NbSiAs(100) surface in P4/nmm, 10.4 Å thick film by GGA-PBEsol → surface energy 2.09 J/m²